Simulation summary

Compound  Symmetry  Case  measured  Theory  Result
tetragonal AlGa5In4Cu10S20  I-4, #82  -  -  r2SCAN meta-GGA  magnetization M 0.0 μB/atom
rhombohedral Sn3Fe4Ba4Cs2O17  R32, #155  -  -  HSE06 hybrid DFT  theoretical energy gap 2.2 eV
triclinic GaHoBr6  P-1, #2  -  -  r²SCAN+rVV10  mass density 4.62 g/cm^3; E_hull (compound itself excluded from the hull) 18 meV atom⁻¹
BaNb5O8  P4/m  -  -  r²SCAN+DMFT at 600 K  smaller of the magnetic-ion shares of the valence and conduction band edge states in DMFT, taken as 0 when no gap exists or a wide band sets it 0.00 %
triclinic MoTe3  P-1, #2  spin-paired calculation  -  r²SCAN+rVV10  ΔE_f -0.2 eV atom⁻¹
monoclinic CuFeC2O6  P21/c, #14  -  -  r²SCAN+U+rVV10  ΔE_f -1.4 eV atom⁻¹
monoclinic TaAl2CaS6  P21, #4  -  -  r2SCAN meta-GGA  average volume per atom 24 Å^3/atom
orthorhombic CdAs  Pbca, #61  -  -  r²SCAN with spin-orbit coupling  signed inversion gap at the r2SCAN level (positive if normal, negative if inverted) 1.98 eV
orthorhombic SnCdGeSb2  Imma, #74  -  -  r²SCAN+rVV10  magnetization M 0.0 μB/atom
monoclinic OsSe6  C2, #5  -  -  r²SCAN+rVV10  mass density 6.94 g/cm^3; E_hull (compound itself excluded from the hull) 51 meV atom⁻¹; cohesive energy E_c 3.62 eV atom⁻¹
hexagonal Mo3Ni2O8  P63mc, #186  -  -  r²SCAN+U+rVV10  average volume per atom 11 Å^3/atom
1T-PdS2  -  spin-paired calculation  PdS2 (Pbca): density 4.75 g/cm³  r²SCAN+rVV10  mass density 5.38 g/cm^3; cohesive energy E_c 3.78 eV atom⁻¹; D(E_F) 0.265 per eV per atom